Calculated properties

1. grain-boundary diffusion of S in the Σ9 (114)[1-10] symmetric tilt boundary of bcc Mo: RPBE (remark: the same calculation in r2SCAN missed its lab check) activation energy for diffusion along [1-10] (including any defect formation energy) 1.21 eV
2. amorphous SiO2 surface with OSiMe3 and OH densities of 2.1 and 2.1 nm⁻², respectively, F atom (bonded to Hf; one of 4 alike) of intact adsorbed HfF4, coverage 0.69 × 10¹⁴ cm⁻²: PBEsol ΔSCF on r2SCAN+rVV10 geometries (remark: its lab check passed, but had no case like this; one small patch, and a learned potential made the glass; the surface is metastable, as it has a lower form) F 1s core ionization energy (relative to the vacuum level of the surface with no adsorbate, calibrated using one experimental peak) 689.56 eV
3. aluminum nitride, Sc_Al-Zr_Al complex, charge +1, atom: Zr with 4 N at 2.03 to 2.06 Å, part of the defect: r2SCAN ΔSCF (remark: such values missed their lab check, which had only other elements) Zr 3d core-level shift with respect to Zr_Al in the +1 charge state -0.08 eV, Zr 3d BE shift due to initial-state effects, relative to the Zr-on-Al defect at q = +1 -0.06 eV, final-state component of the Zr 3d CLS (vs. Zr_Al with q = +1) -0.02 eV
4. diamond(111), with one H on each top C atom, band of the C-H stretch of CH bonded to three C (the higher in wavenumber of 2 such; 3 modes per cell) at the reacting site after the step C-H* + Hf(NMe2)4 → C-Hf(NMe2)3* + HNMe2, 0.9 nm² cell: DFT (PBEsol) (remark: not checked against measurements; the product may have lower forms; rough, from few k-points) in-plane IR intensity per cell (x + y) 3.6 km/mol
5. gallium nitride in F-43m, cubic, fully relaxed (111)[11-2] shear deformation: DFT (r2SCAN) Cauchy shear stress at 42% shear strain 17.2 GPa, Cauchy shear stress at 45.5% shear strain 17.8 GPa, Cauchy shear stress at 49% shear strain 17.8 GPa, Cauchy shear stress at 52.5% shear strain 16.7 GPa
6. Si(111) with one Si-Cl bond per outermost atom, of which 0.9 per nm² are converted to Si-F, recoil ejection of F from the surface, F atom 0.46 Å below the topmost atom, with 1 F-Si bond to the surface, 6.7 eV recoil along the outward surface normal, 1.15 nm² cell, 0 K, single trajectory: r2SCAN molecular dynamics force pulling the F atom back toward the surface at 6.87 fs 4.14 eV/Å, force pulling the F atom back toward the surface at 15.3 fs 3.05 eV/Å, force pulling the F atom back toward the surface at 24.22 fs 2.19 eV/Å, force pulling the F atom back toward the surface at 37.98 fs 0.96 eV/Å, force pulling the F atom back toward the surface at 55.1 fs 0.39 eV/Å, force pulling the F atom back toward the surface at 71.22 fs 0.20 eV/Å
7. InP in F-43m, ordered alloy with C on 1 of 8 P sites, neutral In8P7C cell of symmetry F-43m, in shear on (111) along [11-2], other stresses relaxed: DFT (r2SCAN) relative volume change at 38.5% shear strain -5.3 %
8. N diffusion along the Cu(111)/Ti(0001) coincidence interface, 4:3 surface unit cells, twist angle 30°, in-plane strain in Ti of -0.6% and -0.6%: DFT (r2SCAN) (remark: this method missed its lab check; an idealized interface; the defect probably lies lower away from the interface) interstitial N migration energy along [-101] 0.20 eV, interstitial N migration energy along [1-21] 0.20 eV
9. hydroxyl-terminated hexagonal La2O3(0001) with a surface OH density of 10.0 nm⁻², band of the bend of OH bonded to three La (the higher in wavenumber of 2 such; 6 modes per cell) at the reacting site after the step O-H* + MoO2Cl2 → O-MoO2Cl* + HCl, 1.2 nm² per periodic cell: r2SCAN+rVV10 (remark: not checked against measurements; one of several forms of this termination; the product may have lower forms) surface-normal component of the infrared intensity per cell 7.4 km/mol
10. gas-phase ligand-exchange reaction HfCl4 + Ga(CH3)3 → Hf(CH3)Cl3 + Ga(CH3)2Cl: r2SCAN-D4//ωB97X-D3(BJ) (remark: not checked against measurements) Δ_rH(298 K) 33.7 kJ/mol
11. cubic zinc-blende ZnS with 41.7% of the cations substituted by Cd, fully relaxed Zn28Cd20S48 supercell, one special quasi-random structure: DFT (r2SCAN) (remark: not checked against measurements) energy difference from the wurtzite phase, E − E_wurtzite -5.9 meV per formula unit
12. bond scission in SiCl3CH2CHCH2* to give CH2CHCH2* and SiCl3* on NiSi(010) with a mixed Ni–Si termination (axis convention b < a < c): rev-vdW-DF2 (remark: DFT didn't follow the whole path) carbon-silicon distance in the activated complex (bond being broken) 2.03 Å, TS imaginary mode frequency with a frozen slab (absolute value) 56 1/cm, net QTAIM charge on the adsorbate in the transition state -1.39 e, zero-point energy contribution to the forward activation barrier -0.06 eV
13. bare (110) surface of GaAs, etch step NF3(g) → F (on 1 Ga) + NF2 (on 1 As) (NF3 breaking its N-F bond), A_cell = 1.35 nm²: r2SCAN+rVV10 (remark: its k-points omit Γ, so the gap may be too wide) vacuum-aligned HOMO level of the starting slab -5.54 eV, E_LUMO − E_vac of the slab before reaction -3.86 eV
14. α-alumina, Ga_Al-Vac_Al complex, charge -2, spin 1/2, about C1 symmetry, nucleus: O with 3 Al at 1.77 to 1.85 Å, 2.71 Å from the atom with the most spin: hybrid DFT (HSE06) ¹⁷O Fermi contact term -4.50 MHz, anisotropic ¹⁷O hyperfine coupling constant b (A∥ = a + 2b) -4.45 MHz, ¹⁷O quadrupole coupling constant 3.93 MHz, electric field gradient asymmetry parameter 0.15, net unpaired spin inside the atomic Voronoi polyhedron 0.023 electrons, PAW-sphere s spin population of the atom 0.001 electrons
15. amorphous InGaZnO4 with 6.9 OH/nm², band of the bend of OH bonded to Ga and Ti (the higher in wavenumber of 2 such; one mode per cell) at the reacting site after the step O-H* + TiCl4 → O-TiCl3* + HCl, 1.2 nm² per periodic cell: r2SCAN+rVV10 (remark: such values missed their lab check in r2SCAN+rVV10; one small patch, and a learned potential made the glass; the product may have lower forms) harmonic frequency ω 890 1/cm, harmonic frequency with H replaced by D 691 1/cm
16. a-InGaZnO (In:Ga:Zn = 1:1:4), Ga atom (bonded to 4 O at 1.79 to 1.86 Å), undefected host, quenched structure no. 5: r2SCAN with semicore states (remark: such values missed their lab check; a learned potential made the glass) ⁷¹Ga quadrupole coupling C_Q (eQV_zz/h) -15.9 MHz
17. Sb at the Mo(110)/TiN(001) coincidence interface, minimum-energy site, areal solute density 1/0.84 nm⁻², commensurate 12:10 surface cells, θ = 26.2°, ε(TiN) = -1.9%, -4.1%: DFT (r2SCAN) (remark: an idealized interface, with no sites tried inside the TiN) solute-to-nearest-Mo distance for the Sb solute 2.72 Å, net Bader charge of the Sb solute -0.44 e, atomic volume of the Sb solute (Voronoi) 18.0 Å^3
18. HZO in Pc, monoclinic, Ga_Hf-H_i complex, polar orthorhombic phase, Hf and Zr in alternate (001) planes, charge +1, spin 1/2, about C1 symmetry, nucleus: Hf with 7 O at 2.02 to 2.23 Å, 2.02 Å from the atom with the most spin: DD-PBE0 on HSE06 geometries (remark: a lower, rearranged state exists; the isotropic part lacks core polarization) ¹⁷⁷Hf isotropic hyperfine parameter a_iso -24.5 MHz, ¹⁷⁷Hf anisotropic hyperfine parameter b (A∥ = a + 2b) 0.60 MHz
19. N diffusion along the coincidence interface of Cu(111) with N-terminated TiN(111), commensurate 4:3 interface supercell, rotated 30°, TiN strained -2.4%/-2.4%: RPBE (remark: the same calculation in r2SCAN missed its lab check; an idealized interface) activation energy for diffusion along [-101] (including any defect formation energy) 0.82 eV, activation energy for diffusion along [1-21] (including any defect formation energy) 0.82 eV, activation energy difference relative to bulk diffusion, along the easiest direction -0.04 eV, lowest grain-boundary diffusion activation energy relative to bulk, including the segregation energy -0.15 eV
20. CCHC(O)O* → CCHCO* + O* on Pt(111): optB88-vdW//rev-vdW-DF2 (remark: not checked against measurements) energy change of the surface reaction, each species adsorbed on its own 0.34 eV
21. O interstitial in 2:1:1 (In:Ga:Zn) amorphous In-Ga-Zn oxide, where, in charge state 0, a peroxide bond joins an O bound to Ga (2.05 Å) and In (2.49, 2.60 Å) with an O bound to In (2.15, 2.21 Å), E_F at the conduction band bottom, referenced to half the energy of O2: HSE06 (relaxed in HSE06) (remark: a learned potential made the glass; not checked against measurements, and a related check on crystals missed; one site in one model; a lower form of another sort isn't counted) charged-state formation energy (q = -1) 0.72 eV
22. Au in Fm-3m, interstitial H at the 1/2⟨110⟩ 60° dislocation, Burgers vector 1/2⟨110⟩, line along ⟨110⟩, glide plane (111), one defect per 8.7 Å of line: r2SCAN on PBEsol geometries (remark: this method missed its lab check in other metals) defect–dislocation binding energy, positive for attraction 0.13 eV
23. surface reaction Si3H8_ad → SiH3SiH2SiH2_ad + H_ad on Si-terminated TaSi2(10-12) in the presence of 9.2 coadsorbed Cl per nm², slab cell with a surface area of 1.53 nm²: rev-vdW-DF2 (remark: this method missed its lab check on clean surfaces' barriers; the layer has a lower arrangement that the search missed; the surface itself rearranges; the layer rearranges into a higher form than its reference, and a lower one may exist; may include a further rebuilding of the surface; the layer is metastable; getting through the layer probably has a higher barrier) E_a,app (from the gas-phase reactant) 0.53 eV
24. monoclinic hafnium oxide in P2_1/c, monoclinic, Ba_Hf-Vac_O complex, charge -1, spin 1/2, on the O site with 3 Hf at a mean 2.08 Å, about C1 symmetry, nucleus: Hf with 7 O at 2.03 to 2.26 Å, 3.5 Å from the atom with the most spin: DD-PBE0 on HSE06 geometries (remark: hardly checked against measurements for such a metal; the orbital term is left out, and may be large; the isotropic part lacks core polarization) ¹⁷⁷Hf isotropic hyperfine parameter a_iso 18.3 MHz, ¹⁷⁷Hf anisotropic hyperfine parameter b (A∥ = a + 2b) 0.75 MHz
25. H adatom on bare NiAl(110): transition-state theory on RPBE with r2SCAN+rVV10's prefactor (remark: the same calculation in r2SCAN+rVV10 missed its lab check on barriers) rate constant k_hop(25 °C) per path, second easiest direction 110 s⁻¹, rate constant k_hop(100 °C) per path, second easiest direction 19000 s⁻¹, rate constant k_hop(250 °C) per path, second easiest direction 6.5e+06 s⁻¹, rate constant k_hop(400 °C) per path, second easiest direction 1.7e+08 s⁻¹
26. a-InGaZnO (In:Ga:Zn = 1:1:2), Zn atom (bonded to 4 O; 3.84 Å from the defect) at an O vacancy holding one H (charge -1; as H on metal; the missing O was bonded to 1 In, 1 Ga and 2 Zn; nearest metals In at 2.0 Å, Zn at 2.0 Å, Zn at 2.1 Å, Ga at 2.2 Å and Zn at 3.4 Å): DFT (r2SCAN) (remark: not checked against measurements; a learned potential made the glass; metals trap two of the electrons, and in HSE06 such forms are almost never as stable as charge +1; without the cell's charged background, about 0.2 eV higher per unit of positive charge; with the core hole its sign may differ) initial-state contribution to the Zn 1s binding energy shift from the average over Zn atoms in the defect-free film -0.07 eV, initial-state contribution to the Zn 1s binding energy shift, referenced to the same atom with no defect present 0.02 eV
27. P diffusion along the (21-31) twin boundary in hcp Ru: DFT (r2SCAN) (remark: this method missed its lab check) E_seg relative to the most stable bulk Ru site (negative = bound) -2.00 eV
28. polar orthorhombic HfO2 with Sn substituting for 6.25% of the cations, (001) film, 0% biaxial strain, Hf30Sn2O64 SQS cell, homogeneous polarization switching via the tetragonal phase: DFT (LDA) (remark: the same calculation in r2SCAN+rVV10 missed its lab check; real films switch at far lower fields) forward intrinsic coercive field (maximum-slope estimate from the switching path) 20.2 MV/cm, homogeneous-switching coercive field from the path's steepest slope, backward 19.4 MV/cm
29. niobium nitride in P-6m2, hexagonal, vacancy-mediated Rh diffusion, occupying the Nb lattice site, associated with a missing Nb atom: DFT (r2SCAN) (remark: not checked against measurements; activation energies built on it missed their lab check) migration barrier within the (001) plane 2.78 eV, upper limit on the migration energy for diffusion in all three dimensions 3.71 eV, highest transition-state energy among the impurity hops, referenced to the ground-state impurity–vacancy complex 2.73 eV
30. single interstitial Li atom in a-WSi2, relaxation started from the biggest holes in the network, averaged over sites: RPBE on r2SCAN geometries (remark: the same calculation in r2SCAN missed its lab check; a learned potential made the glass; single hops understate the barrier to diffusion) lowest single-hop migration barrier 1.11 eV, saddle-point solution energy of the lowest-barrier hop vs. bulk Li 0.69 eV
31. V_O–2F complex near the interface of a-Al2O3 on a-InGaZn4O7, 0.2 angstroms inside the InGaZn4O7 (amorphous) from interface 2: hybrid DFT (HSE06) (remark: one site in one model; a lower structure may be missing; not checked against measurements) dissociation energy into 2 separate interstitial F atoms 7.0 Å into amorphous InGaZn4O7 (positive if bound), Fermi level at the valence band maximum of amorphous InGaZn4O7 1.67 eV, BE (positive if bound) vs. 2 separate interstitial F 7.0 Å into a-InGaZn4O7, E_F at the a-InGaZn4O7 gap centre 1.67 eV
32. bare GaSb(110) surface, etch step (*Sb)2(*SbF)GaF → the surface without it + GaF(g) (GaF leaving; once the site has reacted with 1 F2), 1.58 nm² slab cell: RPBE//r2SCAN+rVV10 (remark: not checked against measurements; it's only for a move to another site; the saddle may be that of another motion) activation energy barrier 1.36 eV, reverse reaction barrier with the products still adsorbed 0.87 eV, effective barrier including desorption, defined as the largest rise from any state to a later state 1.36 eV